DFT results

gas-phase dissociation AlH(OSiMe3)⁻ → AlH + OSiMe3⁻; ωB97M-V//ωB97X-D3(BJ) (remark: not checked against measurements); dissociation energy at 0 K 2.51 eV
M-phase (P21/c) HfO<sub>2</sub> (011) film with 8 layers of metal ions and vacuum on both sides, with 1 × (O added as a peroxide) on each face per 37 Å² cell; r2SCAN+rVV10 (remark: not checked against measurements); change from the bulk in the spacing between cation layers 1 and 2 (counted from the surface, mean of both faces) -13.1 %; change from the bulk in the spacing between cation layers 2 and 3 (counted from the surface, mean of both faces) 3.8 %; change from the bulk in the spacing between cation layers 3 and 4 (counted from the surface, mean of both faces) -1.6 %; change from the bulk in the spacing between cation layers 4 and 5 (counted from the surface, mean of both faces) 0.8 %
the aqueous conversion of [NbO(C2H6O7P2)(OH)(H2O)2] (distorted octahedral, singlet, ligand bound by 2 phosphoryl O, protonated at alcohol O and phosphoryl O ×2) to [NbO(C2H6O7P2)(OH)(H2O)] (octahedral, singlet, ligand bound by 1 alcohol OH and 2 phosphoryl O, protonated at coordinated alcohol O and phosphoryl O ×2), balanced by liquid water; ligand, in any protonation state: 1-hydroxyethane-1,1-diphosphonate; LC-ωPBE-D3(BJ)/SMD//B3LYP-D4 with no outer waters (remark: not checked against measurements); standard Gibbs energy change at 25 °C 5.8 kJ/mol
Au [Fm-3m], exchange of a solute In atom with a neighboring Au vacancy, 2.92 Å jump with fractional vector 0, 0.5, 0.5; DFT-PBEsol (remark: not checked against measurements); energy barrier 0.45 eV
Si<sub>28</sub>B<sub>6</sub>P<sub>4</sub>O<sub>75</sub> glass (a borophosphosilicate with Si, B and P in the atomic proportions 14:3:2), reaction Si-O + H2O → Si-OH + H-O of one molecule with one Si-O bond, at one 1.62 Å bond picked for a low transition state, with the attacked Si bonded to 4 O, and the leaving O to 2 Si at an angle of 133° to the bond; transition-state theory on r2SCAN+rVV10 (remark: not checked against measurements; the glass is a bond-switching model; no tunnelling or back reaction); log10 of the prefactor in s⁻¹ (including the zero-point term, 25 °C) 14.9; log10 of the rate constant in s⁻¹ (once the molecule is beside the bond, 400 °C) 4.1; log10 of the rate per bond in s⁻¹ (in equilibrium with the gas at 1 bar, 400 °C) 2.4; log10 of the prefactor in s⁻¹ (including the zero-point term, 400 °C) 13.9; log10 of the rate constant in s⁻¹ (once the molecule is beside the bond, 900 °C) 8.0; log10 of the rate per bond in s⁻¹ (in equilibrium with the gas at 1 bar, 900 °C) 3.5
clean (110) facet of Mo, reaction Ru(tmm)(CO)3 → C7H5O3Ru* + H* (by C-H scission; Ru(tmm)(CO)3 = tricarbonyl(trimethylenemethane)ruthenium) at a full inhibitor layer of bis(dimethylamino)dimethylsilane (bound by SiMe2(NMe2)2 → SiC6H17N2* + ½ H2; 2.0 per nm²), 1.54 nm² cell; r2SCAN+rVV10 (remark: an unconfirmed saddle; the inhibitors move aside, over an unknown barrier); reacting C-H distance at the transition state 1.58 Å; reacting H-Mo distance at the transition state 1.85 Å; reacting C-Mo distance at the transition state 3.05 Å
α-quartz SiO<sub>2</sub>, Ir at the Si position (Ir<sub>Si</sub>), charge -3, spin 1, about C1 symmetry, nucleus: O with 1 Si at 1.69 Å and 1 Ir at 1.91 Å, part of the defect, 1.91 Å from the atom with the most spin; DD-PBE0 on HSE06 geometries (remark: the ground state is unsure; the sign means little, as η is near 1); quadrupole coupling eQVzz/h of ¹⁷O -6.88 MHz
amorphous Si2N2O with 1.7 NH2, 3.4 OH and 3.4 NH per nm², recoil ejection of NH2 from the surface, kick along the outward normal to the group NH2 as a whole, which has 1 N-Si bond to the surface and whose N lies 0.66 Å below the highest atom, 1.18 nm² cell at 0 K; RPBE on r2SCAN geometries (remark: not checked against measurements; a learned potential made the glass); frozen-atom removal energy (to take neutral NH2 far away with every atom frozen) 4.67 eV
rutile TiO2, (100) film clamped to the lattice of RuO2, space group Pnn2, the ideal rutile cell's axes, single domain at 0 K and fixed strain; DFT (LDA) (remark: the same calculation in r2SCAN+rVV10 missed its lab check; the cell is polar, so this may be a frozen ferroelectric's response; undoped rutile TiO2 comes out much too soft); mean static permittivity 103; static permittivity normal to the film 119; static permittivity along a 119; static permittivity along b 103; static permittivity along c 88.6
reaction Rh(chd)* → Rh* + chd* on Rh(211), chd: 1,3-cyclohexadiene; rev-vdW-DF2 (remark: this method missed its lab check); activation barrier from the adsorbed reactant 0.73 eV
SnF<sub>2</sub>⁺ + NH<sub>2</sub> + 2e⁻ channel in electron ionization of gas-phase SnF<sub>2</sub>(NH<sub>2</sub>); CCSD(T)//ωB97X-D3(BJ) (remark: not checked against measurements); thermochemical threshold energy at 0 K 12.16 eV
amorphous oxide of In and Ga in the atomic ratio 1:5, O atom (neighbours Ga at 1.88 Å (which has 4 O), Ga at 1.92 Å (4 O), Ga at 1.96 Å (4 O); 1.71 Å from the defect) at an O vacancy (charge +1; the missing O was bonded to 3 Ga; nearest metals Ga at 1.8 Å, Ga at 1.8 Å, Ga at 2.1 Å, Ga at 3.6 Å and Ga at 3.7 Å); HSE06 on r2SCAN geometries (remark: not checked against measurements; a learned potential made the glass; this form is never the stable one in HSE06); isotropic ¹⁷O hyperfine coupling -96.0 MHz; principal ¹⁷O hyperfine value (smallest in size) -87.0 MHz; principal ¹⁷O hyperfine value (middle in size) -88.0 MHz; principal ¹⁷O hyperfine value (largest in size) -113 MHz
H:Si(100)-(2×1) with one Si–H bond per dimer atom, ordered monolayer of the alkene C14H12 (Si-H* + R-CH=CH2 → Si-CH2CH2R*, R = biphenyl-4-yl), 3.38 molecules per nm², 2 per cell; r2SCAN+rVV10 on rev-vdW-DF2 geometries (remark: this kind of calculation missed its lab check; such changes were mostly too negative); change in work function on coating (the step in the vacuum level, with no band bending) -0.56 eV
non-crystalline Al<sub>2</sub>O<sub>3</sub> with 7.2 surface OH groups per square nanometer, reaction Mo(CO)6 → Mo(CO)5* + CO at a full inhibitor layer of iodoethane (bound by EtI + H* → C2H5* + HI; 4.5 per nm²), 1.11 nm² cell, gas at 10 Pa; transition-state theory on optB88-vdW//r2SCAN+rVV10 (remark: not checked against measurements; no saddle was found; one patch of a glass that a learned potential made; the products lie above the transition state; the slab has a lower form; with estimated vibrations); log10 of the reaction probability per collision (250 °C) -17.9
substitutional Sn at the Ni site 0.3 Å below the Ni/Si-terminated NiSi(111) surface, axes b < a < c, Sn relaxes off the site; BEEF-vdW on rescaled rev-vdW-DF2 geometries (remark: the same calculation in rev-vdW-DF2 missed its lab check on pure metals; metastable, as the impurity lies lower away from the site); substitution energy (Sn taken from solid α-Sn, Ni returned to ferromagnetic solid Ni) 0.68 eV
lanthanum- and silicon-doped Pca2_1 ZrO<sub>2</sub> with the two dopants on 6.25% and 3.12% of the cation sites respectively and 1.56% of the O sites vacant for charge compensation, stress-free, one quasi-random Zr29La2SiO63 cell, uniform polarization reversal with oxygen crossing the cation planes, through Pbcm; r2SCAN+rVV10; mean travel of the anions relative to the cations 0.803 Å; effective charge of an anion over its travel -2.01 e
clean α-MoO<sub>3</sub>(010) surface with an adsorbed Rh_4 cluster, lowest form found, unreacted with the surface; rev-vdW-DF2 (remark: the same calculation in r2SCAN+rVV10 missed its lab check; may include a change of the surface itself; an atom lies within the surface); energy to detach one atom as an isolated adatom 0.68 eV
halite-type Al<sub>0.83</sub>Sc<sub>0.17</sub>N with yttrium replacing 8.33% of the host cations, stress-free, one quasi-random Al36Sc8Y4N48 cell; r2SCAN+rVV10 (remark: this method missed its lab check); energy relative to the wurtzite phase 230.1 meV per formula unit
clean Si(001)-(2×1) capped with a single atomic layer of As, reaction Ga (adatom) + As (top layer) → Ga (top layer) + As (adatom) (incorporation of an adatom), 2.36 nm² cell; RPBE//r2SCAN+rVV10 (remark: not checked against measurements); incorporation energy (negative if favourable) 0.13 eV
gaseous SiO(OH)2, name: dihydroxooxosilicon; ωB97X-D3(BJ); zero-point energy 0.909 eV; lowest harmonic wavenumber 326 cm-1; highest harmonic wavenumber 3901 cm-1
perovskite phase of LaScO<sub>3</sub>, (001) film at +1% biaxial strain, space group P21/m, pseudocubic axes a ≤ b, single domain at 0 K and fixed strain; r2SCAN+rVV10 with PBEsol's Born charges and ε∞ (remark: not checked against measurements); mean static permittivity 31.3; static permittivity normal to the film 28.9; static permittivity along a 32.4; static permittivity along b 32.7; static permittivity along c 28.8
ordered Ge<sub>0.25</sub>Si<sub>0.75</sub> [P-4m2], Pt at the Ge position (Pt<sub>Ge</sub>), an ordered alloy; DFT-HSE06 (remark: a charge may not be stable; this method missed its lab check); lowest stable charge -1 e
the gas-phase reaction Zn(NMe2)(OiPr) → Zn(OiPr) + NMe2; PBE0-D3(BJ); Zn-N distance to the leaving ligand in the reactant 1.787 Å; total Wiberg-Mayer bond order to the leaving ligand 0.54; relaxed force constant of the bond that breaks 369 N/m; Bader charge on the leaving ligand in the reactant -0.52 e; electronic dissociation energy to unrelaxed fragments 281 kJ/mol
the gas-phase dissociation TiCl(NMe2)⁺ → TiCl + NMe2⁺; ωB97M-V//ωB97X-D3(BJ) (remark: not checked against measurements; unsure, as CCSD(T) disagrees; a ground state's spin is unsure; the ion is taken intact, though it has a lower isomer); dissociation energy at 0 K 5.62 eV